BaSiSe3 in C2/m was studied in WC, where its theoretical bandgap equals 2.02 eV. Ti2Mo2Cu in I4/mmm was studied in rMS-RPBEl, where its theoretical bandgap equals 0.00 eV. Within LDA, ZrSeTe in P-3m1 is found to have a theoretical bandgap of 0.00 eV. Within HSEsol, GaAlNP in Pmc21 (external pressure of 9 GPa) is found to have a theoretical bandgap of 1.09 eV. Within WC, Ti4C2AsP in P-6m2 (in the unit cell of Ti4C2SbP) is found to have a theoretical bandgap of 0.00 eV. Au4Si in I-42m (-3% uniaxial strain along [110]) was studied in optB88-vdW, where its theoretical bandgap equals 0.00 eV. AgTaCl6 in R-3 (external pressure of 0.5 GPa) was studied in HSE06, where its theoretical bandgap equals 3.27 eV. Within HSE06, YAlF6 in Fm-3m is found to have a theoretical bandgap of 9.56 eV. NaAlS2 in R3m was studied in HSE06, where its theoretical bandgap equals 3.42 eV. Within HSE06, TlNaTeBr4Cl2 in C2 is found to have a theoretical bandgap of 2.85 eV. ScInCl4Br2 in C2 was studied in MS0, where its theoretical bandgap equals 3.65 eV. Within HSE06, ScHfW4 in F-43m is found to have a theoretical bandgap of 0.00 eV. Within HSE06, L12 Fe3Ge is found to have a theoretical bandgap of 0.00 eV. Ti2Pt2GeSi in P-4m2 was studied in PBEsol, where its theoretical bandgap equals 0.87 eV. Within HSE06, CrAl in Pm-3m (remark: not the ground state) is found to have a theoretical bandgap of 0.00 eV. As measured, unstrained V2Ta (C-15, Fd-3m) has a band gap of 0 eV (a metal, no gap). V2Ta in P-3m1 (in the unit cell of V2W) was studied in HISS+SOC, where its theoretical bandgap equals 0.00 eV.